Simulation summary

At the r2SCAN+DMFT at 600 K with a fixed double counting, paramagnetic level, B2 La1 Ni2 Rh5 (#65) (double counting: fixed, bands: r2scan, kelvin: 600) shows a gap in the paramagnetic DMFT spectral function of 0.0 eV.
According to PBEsol+DMFT at 600 K with a fixed double counting, paramagnetic, Fe4Co3Ni (Im-3m) (double counting: fixed, bands: pbesol, kelvin: 600) has a gap in the paramagnetic DMFT spectral function of 0.0 eV, a DMFT long-time local moment along one axis in the paramagnetic state, maximum over sites of 2.31 μB and a max. local √⟨m_z²⟩ (DMFT) of 2.62 μB.